SevenNet-0 (machine-learned potential) gives cubic AgW3 in Fm-3m a highest zone-center phonon frequency of the computed cell of 158.9 cm-1.

PET-OMAD-S (machine-learned potential) predicts that monoclinic InAl2GaPAs3 in Pm has a highest zone-center phonon frequency of the computed cell of 397.7 cm-1 and a ΔH_mix relative to InGa3PAs3 (Pm) and InAl3PAs3 (Pm) of 0.675 meV per atom.

DFT-PBE gives cubic Si5C3 in P-43m a highest zone-center phonon frequency of the computed cell of 674.6 cm-1.

Tersoff (force field) predicts that cubic Si5Ge3 in P-43m has a highest zone-center phonon frequency of the computed cell of 497.0 cm-1 and an alloy formation energy referenced to the Fd-3m phases of germanium and silicon of 7.872 meV per atom.

DFT-PBEsol predicts that zinc-blende ZnTe has a highest zone-center phonon frequency of the computed cell of 183.9 cm-1.

PET-OMat-S (machine-learned potential) predicts that Sn2PbCdZnSe5 in Cm has a highest zone-center phonon frequency of the computed cell of 170.4 cm-1.

DFT-PBEsol predicts that rhombohedral ZnHgSTe in R3m has a highest zone-center phonon frequency of the computed cell of 299.0 cm-1.

DFT (LDA) predicts that Ag3CrO4Br in P4/nmm has a highest zone-center phonon frequency of the computed cell of 867.1 cm-1 and a directionally averaged hole effective mass (harmonic mean) of 1.222 m0.

SevenNet-l3i5 (machine-learned potential) gives hexagonal NaBaBi in P-62m a highest zone-center phonon frequency of the computed cell of 133.9 cm-1.

DFT-r2SCAN predicts that orthorhombic NaLi2C3 in Imm2 has a highest zone-center phonon frequency of the computed cell of 1943 cm-1 and a ΔH_mix relative to LiC (Immm) and NaC (Immm) of 39.60 meV per atom.

PET-MAD-S 1.6 (machine-learned potential) predicts that tetragonal CsKF2 in P4/mmm has a highest zone-center phonon frequency of the computed cell of 214.2 cm-1.

GFN1-xTB (tight binding) predicts that 3C-SiC in F-43m has a highest zone-center phonon frequency of the computed cell of 712.8 cm-1 and an alloy formation energy referenced to the Fd-3m phases of carbon and silicon of 27.52 meV per atom.

DFT-PBE gives tetragonal Al2AsP in P-4m2 a highest zone-center phonon frequency of the computed cell of 402.7 cm-1 and a ΔH_mix relative to AlAs (F-43m) and AlP (F-43m) of 8.097 meV per atom.

DFT-PBE gives cubic Mg3ZnO4 in Pm-3m a highest zone-center phonon frequency of the computed cell of 501.6 cm-1 and a ΔH_mix relative to MgO (Fm-3m) and ZnO (Fm-3m) of -3.860 meV per atom.

SevenNet-l3i5 (machine-learned potential) predicts that tetragonal Au8Pb3Ge in P-4m2 has a highest zone-center phonon frequency of the computed cell of 164.4 cm-1.

SevenNet-l3i5 (machine-learned potential) gives orthorhombic BaSrZr2O6 in Imm2 a highest zone-center phonon frequency of the computed cell of 771.9 cm-1.